DFT results

[r2SCAN meta-GGA] triclinic LiLaW₂O₈ (P1̄), (100)-oriented surface: adsorption energy E_ads of H₂O on a surface metal or metalloid cation = -0.94 eV, adsorption energy E_ads of NH₃ on a surface metal or metalloid cation = -0.88 eV, cation-site adsorption energy of H₂O relative to that of NH₃ = -0.06 eV
[r2SCAN meta-GGA] Li2PdSn (F-43m): E_form = -0.6 eV/atom
[r2SCAN meta-GGA] orthorhombic Hf₂ZnB₂ (Cmmm): average volume per atom = 13 A^3/atom
[HSE06 hybrid DFT] Hf15TaO32 (P1): calculated energy band gap = 1.5 eV
[HSE06 hybrid DFT] triclinic SrWN₃ (P1): calculated Eg^dir = 2.27 eV, calculated Eg^SOC = 1.96 eV, D_calc = 7.27 g/cm³, formation energy ΔEcp relative to the most competing phases = 65 meV per atom
[DFT (PBEsol)] rhombohedral Sc₅SiTe₄ (R3̄m): modulus of rigidity = 41 GPa, modulus of elasticity = 104 GPa
[DFT (PBEsol)] tetragonal NdZrSb (I4/mmm), (001)-oriented surface: surface formation energy = 0.8 J m-2
[r²SCAN+rVV10] Cs4SeCl2 (I41/amd): average volume per atom = 45 A^3/atom
[r2SCAN meta-GGA] tetragonal Tb₂Pd₅Ge₂ (P4/mmm), (001)-oriented surface: surface formation energy = 1.2 J m-2
[r²SCAN+rVV10] tetragonal SrCuGe₃ (I4mm): elongation of the equilibrium morphology = 1.14, flatness of the equilibrium crystal habit = 1, fractional area of the dominant set of symmetry-equivalent faces on the Wulff polyhedron = 46 %, Wulff-shape surface energy Σγ_hkl A_hkl/ΣA_hkl = 0.889 J m-2, formation energy at a particle size of 5 nm = -0.225 eV/atom, sphericity (Wulff construction) = 0.95
[HSE06 with spin-orbit coupling where it matters, at 300 K] In2Ge2O7 (Fd-3m): m*_DOS,e (HSE06) = 0.24 m₀
[r2SCAN meta-GGA] orthorhombic La₄PdCu₃ (Pmm2): bulk modulus K = 53 GPa
[r2SCAN meta-GGA] orthorhombic Mo₂RuB₂ (Pnnm): average volume per atom = 11 A^3/atom
[r²SCAN+rVV10] rhombohedral FeSb₂Se₄ (R3̄m): D_calc = 5.95 g/cm³, formation energy ΔEcp relative to the most competing phases = 73 meV per atom, E_coh = 3.29 eV/atom
[r²SCAN0] triclinic Sr₁₆SbSi₇O₃₂ (P1): D_calc = 4.68 g/cm³, formation energy ΔEcp relative to the most competing phases = 39 meV per atom
[r2SCAN meta-GGA] NbGe (Immm), (121) surface: workfunction = 4.2 eV